With ωB97M-V//ωB97X-D3(BJ), we obtain for the AsH2⁺ + Cl dissociation pathway of isolated AsH2Cl⁺ (remark: not checked against measurements) a D(0 K) of 2.62 eV.
Calculations on the reaction CNH* → CN* + H* on Si-terminated IrSi(011) (axes b < a < c) with harmonic transition-state theory on optB88-vdW//rev-vdW-DF2 (remark: the same calculation in rev-vdW-DF2 missed its lab check on barriers) yield a 200 °C forward rate constant, log10(k/s⁻¹) of 0.8, a 300 °C forward rate constant, log10(k/s⁻¹) of 3.0, a 400 °C forward rate constant, log10(k/s⁻¹) of 4.5 and a log10 of the reverse reaction rate per site in s⁻¹ at unit coverages and 300 °C of 4.2.
With hybrid DFT (HSE06), we obtain for the O–vacancy complex (O_{i}–Va_{Si}) in 4H-SiC (4H polytype, charge +1, spin 1/2, on the hexagonal site of Si, about Cs symmetry, nucleus: Si with 4 C at 1.87 to 1.98 Å, 3.15 Å from the atom with the most spin) (remark: a lower, rearranged state exists) a Voronoi spin population of the atom of 0.002 electrons.
With binary-encounter-Bethe (BEB) theory on Hartree-Fock orbitals with an ωB97M-V threshold, we obtain for gaseous InMe2Ph (name: dimethyl(phenyl)indium) (remark: not checked against measurements) a Maxwellian electron-impact ionization rate coefficient at T_e = 2 eV of 8.4e-16 m³/s, a Maxwellian electron-impact ionization rate coefficient at T_e = 3 eV of 5.8e-15 m³/s, a Maxwellian electron-impact ionization rate coefficient at T_e = 5 eV of 3.4e-14 m³/s and a Maxwellian electron-impact ionization rate coefficient at T_e = 10 eV of 1.6e-13 m³/s.
With transition-state theory on optB88-vdW//r²SCAN+rVV10, we obtain for the reaction MoO2Cl2 → MoO2Cl2* (between the inhibitors) at a full inhibitor layer of trimethoxy(propyl)silane (bound by Si(nPr)(OMe)3 → SiC6H15O3* + ½ H2; 1.9 per nm²) on pristine Ru(0001) (lateral cell area 1.57 nm², under 10 Pa of gas) (remark: not checked against measurements; from a constrained structure, not a true saddle; the adsorbed precursor is ionized, so this holds only at about one per cell; the inhibitors move aside, over an unknown barrier; the product can fall back, so it assumes a further step that takes 1 s; the top may be a constrained point on the way into the layer; with estimated vibrations) a log10 of the site-normalized net reaction rate in s⁻¹ at 250 °C, with competing channels neglected of 1.3, a log10 of the site-normalized net reaction rate in s⁻¹ at 400 °C, with competing channels neglected of -1.9 and a log10 of the site-normalized net reaction rate in s⁻¹ at 550 °C, with competing channels neglected of -4.0.
With RPBE//rev-vdW-DF2, we obtain for H2* → 2 H* on EtCp/Ir(111) at 1.2 EtCp nm⁻² (1.61 nm² surface supercell) (remark: not checked against measurements) a reaction energy with each species adsorbed separately of -0.44 eV.
With PBE0-D3(BJ), we obtain for the gas-phase reaction VCl3(NMe2) → VCl3 + NMe2 (remark: not checked against measurements) a bond strength as the dissociation enthalpy at T = 298 K of 256.9 kJ/mol and a ΔS of reaction at T = 298 K and p = 1 bar of 182 J/(mol K).
With r²SCAN+rVV10, we obtain for P21/c HfO2 with 3.12% of the cations replaced by Sr, charge-balanced by O vacancies at 1.56% site concentration (in-plane lattice fixed to the polar phase's (001) plane at -1% biaxial strain, most stable orientation of this phase, one Hf31SrO63 special quasirandom structure) a mean net Bader charge of Sr of 1.59 e, a mean net Bader charge of Hf of 2.71 e and a mean net Bader charge of O of -1.36 e.
Calculations on NiCp adsorbed on Al/Ni-terminated NiAl(110) precovered with 1.8 Ni(Cp) per nm² (1.64 nm² surface supercell) with RPBE//rev-vdW-DF2 (remark: the same calculation in rev-vdW-DF2 missed its lab check on clean surfaces) yield a formation energy w.r.t. Ni(s) + CH4(g) + H2(g) of 6.46 eV.
With CCSD(T)//ωB97X-D3(BJ), we obtain for the gas-phase dissociation SiH2I2 → SiH2I + I (remark: not checked against measurements) a 0 K bond dissociation energy of 3.01 eV.
Calculations on the aqueous oxidation of the Si-H bond of SiH(GeH3)F-H (a cluster model of SiGe) by HO2⁻ (3 further explicit waters, etchant at 1 mol/L, multistep oxidation) with ωB97M-V/C-PCM//B3LYP-D4 (remark: this method missed its lab check; the change with temperature is unreliable; probably too high, as this functional overestimates saddles with a long O-O bond) yield a log10(k_Eyring/s⁻¹) per bond at 80 °C with 1 mol/L etchant of 1.2.
Calculations on the gas-phase reaction TeH(SH) → Te + H2S with ωB97M-V//PBE0-D3(BJ) (remark: not checked against measurements; the products need a change of spin) yield a ΔH^‡(298 K), single step of 141.1 kJ/mol, a ΔG^‡ for one step at 298 K, 1 bar of 142 kJ/mol, a ΔG^‡ for one step at 500 K, 1 bar of 143 kJ/mol and a ΔG^‡ for one step at 700 K, 1 bar of 145 kJ/mol.
Calculations on the orthorhombic PtSi (2 0 1) surface [Pnma, No. 62] (outer planes as cut: Si/Pt/PtSi/PtSi at depths of 0.0/0.3/0.6/1.7 Å, axes: 5.7 × 3.6 × 6.0 Å) with rev-vdW-DF2 (remark: not checked against measurements) yield a surface energy γ of 1.79 J m⁻².
Calculations on gaseous CoBr (name: cobalt monobromide) with binary-encounter-Bethe (BEB) theory on Hartree-Fock orbitals with an ωB97M-V threshold (remark: not checked against measurements; its ionization threshold is unsure; Hartree-Fock's electronic state may differ from DFT's) yield a Maxwellian electron-impact ionization rate coefficient at T_e = 2 eV of 4.1e-16 m³/s, a Maxwellian electron-impact ionization rate coefficient at T_e = 3 eV of 2.8e-15 m³/s, a Maxwellian electron-impact ionization rate coefficient at T_e = 5 eV of 1.5e-14 m³/s and a Maxwellian electron-impact ionization rate coefficient at T_e = 10 eV of 6.5e-14 m³/s.
Calculations on a gain peak (mostly the O-H stretch of weakly hydrogen-bonded OH bonded to Hf; the higher in wavenumber of 2 such) in the infrared difference spectrum (after less before, reacting groups only, field normal to the surface, 20 cm-1 line width) of the step O-H* + HfI4 → O-HfI3* + HI on hydroxylated (-111) surface of monoclinic HfO2 with 2.3 terminal OH/nm² and 2.3 bridging OH/nm² (1.3 nm² supercell) with r²SCAN+rVV10 (remark: not checked against measurements; the product may have lower forms) yield an IR intensity gain per cell, expressed as a single line of equal peak height of 18 km/mol.
Calculations on In–O bond cleavage by HF in the indium silicate cluster model In(OH)2(H2O)-OSi(OH)3 in aqueous solution (3 additional explicit water molecules, 1 M etchant, pathway in which the metal first binds the incoming group) with ωB97M-V/SMD//B3LYP-D4 (remark: this method missed its lab check; the change with temperature is unreliable; the metal has fewer neighbors than in many solids, so may react far more easily than its film; the metal may hold too few waters; ωB97M-V's barriers on metals are below measured ones; forms with a further bridge, which can be much lower, were left out) yield a ΔG‡(80 °C, largest rise from reactants or any earlier minimum) of 38.7 kJ/mol and a log10(k_Eyring/s⁻¹) per bond at 80 °C with 1 mol/L etchant of 7.1.
With DFT (r2SCAN), we obtain for Fe migration by the interstitial mechanism in InGaZnO4 [P2/m] (with its cations ordered, path: the lowest for long-range travel along one line, charge +3) (remark: the supercell may bias an open shell's anisotropy; it may have changed its form; not checked against measurements) a migration energy at -2% biaxial strain in the (001) plane of 1.145 eV.
With DFT (PBEsol), we obtain for monoclinic (P21/c) HfO2 with uncompensated vacancies on 1.56% of the O sites (clamped to the polar phase's (111) plane at +2% biaxial strain, in its own lowest orientation, Hf32O63 cell) (remark: not checked against measurements) an energy relative to the polar orthorhombic Pca2_1 film of -19.0 meV per formula unit.
Calculations on a shorted metal/Al0.75Sc0.25N/metal structure ((0001)-oriented wurtzite film, Zr(0001) electrodes) (8 cation planes thick, ordered alloy with zigzag chains of the rarer cation, hcp Zr strained to fit the film, single domain, planes counted from the interface that the polarization points away from) with r²SCAN+rVV10 (remark: not checked against measurements; an interface reacted) yield a polar cation–anion off-centring along the film normal in cation layer 1 of 2.14 Å, a polar cation–anion off-centring along the film normal in cation layer 2 of 0.57 Å, a polar cation–anion off-centring along the film normal in cation layer 3 of 0.57 Å, a polar cation–anion off-centring along the film normal in cation layer 4 of 0.57 Å, a polar cation–anion off-centring along the film normal in cation layer 5 of 0.57 Å and a polar cation–anion off-centring along the film normal in cation layer 6 of 0.57 Å.
Calculations on the reaction Ru(tmm)(CO)3 → Ru(tmm)(CO)2* + CO (Ru(tmm)(CO)3 = tricarbonyl(trimethylenemethane)ruthenium) at a full inhibitor layer of hexafluoroacetylacetone (enol) (bound by Hhfac + NH2* → C5HO2F6* + NH3; 1.7 per nm²), less one molecule per cell, on amorphous Si3N4 with 4.3 NH2 and 4.3 NH per 100 Å² of surface (1.16 nm² surface unit cell) with optB88-vdW//r²SCAN+rVV10 (remark: not checked against measurements; its edge-sharing tetrahedra may be unusually reactive; one patch of a glass that a learned potential made; the slab has a lower form) yield a ΔE_r for forming the adsorbed products from the non-interacting reactants of 0.30 eV and an overall energy change of reaction from isolated reactants to isolated products of 0.60 eV.
Calculations on parallel-stacked bilayer H-MoTe2 sliding from AbA BcB to AbA CaC (anion sites in capitals, lowest plane first, at a biaxial strain of -2%) with rev-vdW-DF2 (remark: not checked against measurements; sensitive to the choice of valence shells) yield a binding energy between the layers of 22.86 meV Å⁻², a barrier to relative in-plane translation of the layers of 20.10 meV per unit cell, an areal sliding energy barrier of 1.948 meV Å⁻² and a maximum interlayer shear stress of 496 MPa.
Calculations on the reaction Hf(NMe2)4 → Hf(NMe2)3* + NMe2* (Hf(NMe2)4 = tetrakis(dimethylamido)hafnium) at a full inhibitor layer of bis(dimethylamino)dimethylsilane (bound by SiMe2(NMe2)2 → SiC4H12N* + C2H6N*; 1.3 per nm²), less one molecule per cell, on bare C54-TiSi2(001) (1.57 nm² cell, gas at 10 Pa) with transition-state theory on optB88-vdW//r²SCAN+rVV10 (remark: not checked against measurements; the slab has a lower form; with estimated vibrations) yield a k_B T² d ln k/dT for the reaction from the adsorbed state at 250 °C of 0.54 eV, a log10[k(250 °C)/s⁻¹] for the adsorbed precursor state reacting of 7.9, a log k_b (base 10, backward reaction, s⁻¹) at 250 °C of 7.9 and a log10 of forward reaction events per site per second at 250 °C, disregarding the reverse reaction of 4.1.
Calculations on an O atom (bonded to 3 In and 1 Zn; 3.21 Å from the defect) at interstitial H (charge +1; as a hydroxyl; nearest metals Zn at 2.5 Å, In at 2.5 Å, Ga at 2.6 Å, Zn at 2.7 Å and Zn at 3.0 Å) in amorphous In-Ga-Zn-O (In:Ga:Zn = 5:1:6) with HSE06 on r²SCAN geometries (remark: such values missed their lab check; a learned potential made the glass; includes a lasting rearrangement of the glass) yield a ¹⁷O quadrupole coupling constant (C_Q) of -0.97 MHz.
Calculations on S(ads) on amorphous Al2O3, OH coverage 7.2 groups/nm² (coverage of 0.90 nm⁻²) with HSE06-D3//r²SCAN+rVV10 (remark: not checked against measurements; one small patch, and a learned potential made the glass; the surface is metastable, as it has a lower form; at best metastable, as a reacted form is lower in r2SCAN+rVV10) yield an adsorption energy (negative if bound) of -1.58 eV.
With r²SCAN-D4//ωB97X-D3(BJ), we obtain for the gas-phase dissociation Si(OMe)(OEt) → Si(OEt) + OCH3 (remark: not checked against measurements) a 0 K bond dissociation energy of 4.50 eV.
With DD-PBE0 on HSE06 geometries, we obtain for a silicon–germanium divacancy (Va_{Si}–Va_{Ge}) in zinc-blende Si0.5Ge0.5 [F-43m, No. 216] (an ordered alloy, charge +1, spin 1/2, about Cs symmetry, nucleus: Si with 3 Ge at 2.42 to 2.54 Å, 3.65 Å from the atom with the most spin, mean of 2 alike) a Voronoi spin population of the atom of 0.018 electrons.
With a collision-limit estimate on PBE0-D3(BJ), we obtain for the gas-phase reaction Pt(MeCp)Me3 → Pt(MeCp)Me2 + Me (remark: not checked against measurements) a log₁₀ of the upper-bound high-pressure-limit rate coefficient in s⁻¹ at 200 °C of -4.2, a log₁₀ of the upper-bound high-pressure-limit rate coefficient in s⁻¹ at 300 °C of -0.2 and a log₁₀ of the upper-bound high-pressure-limit rate coefficient in s⁻¹ at 400 °C of 2.7.
Calculations on B at the Σ5 (310)[001] symmetric tilt grain boundary in fcc Rh (most stable site, one solute atom per 0.91 nm²) with DFT (r2SCAN) yield a d_min(B-Rh) at the B solute of 2.06 Å, a net Bader charge of the B solute of 0.22 e and a B solute Voronoi volume of 9.9 Å³.
With ωB97M-V/SMD//B3LYP-D4, we obtain for neutral hydrolysis of the Si–C bond of the SiC or SiCO model cluster Si(CH2SiH3)2(OH)-CH2SiH3 in water (direct mechanism in pure water, no adduct, 3 extra explicit H2O) (remark: this method missed its lab check) an electronic energy of the reactant complex relative to the isolated reactants of -34.0 kJ/mol, an electronic energy of the transition state relative to the separated reactants (Si-O forms, Si-C breaks and H transfer) of 145.4 kJ/mol and a ΔE_elec of the product complex vs. separated reactants of -113.0 kJ/mol.
Calculations on As at the Si position in β-MoSi2 (chemical potentials referenced to the elemental phases) with hybrid DFT (HSE06) (remark: an unsure finite-size correction; not checked against measurements) yield a formation energy (E_F = E_g/2) of 1.62 eV, an energetically most favorable charge state, Fermi level halfway between VBM and CBM of 1 e and a formation energy at the VBM for charge state +1 of 1.35 eV.
With scalar-relativistic Hartree-Fock, we obtain for an isolated pair of neutral Cu and Ta atoms (lowest electronic state found, relative to the separate atoms) (remark: not checked against measurements) a pair potential V(r) at r = 0.8 Å of 407.9 eV and a pair potential V(r) at r = 0.9 Å of 239.0 eV.
With RPBE//rev-vdW-DF2, we obtain for orthorhombic IrB [Cmcm, No. 63] (remark: not checked against measurements) a free energy of formation at 200 °C from harmonic phonons of -0.252 eV per atom, a free energy of formation at 300 °C from harmonic phonons of -0.254 eV per atom and a free energy of formation at 400 °C from harmonic phonons of -0.257 eV per atom.